HSE06 hybrid DFT gives a (110)-oriented surface of Y<sub>5</sub>PdCu<sub>4</sub> intermetallic [P4/mmm] (4.9-Å-thick slab) a work function Φ of 3.13 eV. HSE06 hybrid DFT gives the Cr<sub>2</sub>La<sub>2</sub>CSi<sub>2</sub> (100) surface [I4/mmm] (7.9-Å-thick slab) a work function Φ of 2.87 eV. HSE06 hybrid DFT predicts that the Cr<sub>2</sub>SbTe<sub>6</sub> (11-20) surface [P-31m] (14.0-Å-thick slab) (remark: not the ground state) has a work function Φ of 5.17 eV. DFT (PBEsol) predicts that a two-dimensional crystal of TiSe<sub>2</sub> (titanium selenide) has a work function Φ of 5.35 eV. r2SCAN+rVV10 gives a (001)-oriented surface of IrNi<sub>2</sub> intermetallic [I4/mmm] (15.4-Å-thick slab) a work function Φ of 4.91 eV. r2SCAN+SOC gives a (100)-oriented surface of CaCuPtGe<sub>2</sub> (calcium copper platinum germanide) [I-4m2] (6.3-Å-thick slab) a work function Φ of 3.98 eV. TM predicts that a (010)-oriented surface of PtPd<sub>5</sub> intermetallic [C2/m] (12.4-Å-thick slab) has a work function Φ of 4.92 eV. HSE06 hybrid DFT predicts that a (100)-oriented surface of MoPt<sub>3</sub> intermetallic [I4/mmm] (7.7-Å-thick slab) has a work function Φ of 5.38 eV.